With mBJ, we obtain for AlInO$_{3}$ (space group R-3) an average electron effective mass of 0.37 m0.
Calculations on Zr$_{2}$CrB$_{2}$ (space group P4/mbm) (spins ferromagnetic) with DFT-PBE yield a total magnetic moment per atom of 0.2 μ_B/atom.
Calculations on In2Al3P2As3 (space group R3m) (-1.5% biaxial strain in the (11-20) plane, other dimensions held) with DFT-PBEsol yield a directional harmonic mean hole mass ⟨1/m$_{h}$*⟩⁻¹ of 0.237 m0, a strain energy of 5.832 meV atom⁻¹ and an average in-plane stress (σ$_{xx}$ + σ$_{yy}$)/2 (tensile > 0) of -2.661 GPa.
Calculations on aluminum antimonide (space group P4/mmm) with DFT-r2SCAN (remark: doubtful) yield a lattice parameter c of 11.60 Å.